Calculated properties

With r²SCAN+rVV10, we obtain for monoclinic Ga1 Si3 Y4 in Cm, no. 8 (remark: doubtful: it includes the strain energy of another functional's geometry) a formation energy of -0.92 eV/atom.

With HISS+SOC, we obtain for orthorhombic Cd1 Hg3 Rh2 in Cmmm, no. 65 (uniaxial strain ε = -1.5% along [010]) a computed band gap of 0.00 eV.

Calculations on SrScInSnO6 in R3 with MACE-MPA-0 (machine-learned potential) (remark: without LO-TO splitting) yield a highest zone-center phonon of 610 cm-1.

With HSEsol, we obtain for cubic Mo1 Ta3 in Fm-3m, no. 225 a computed band gap of 0.00 eV.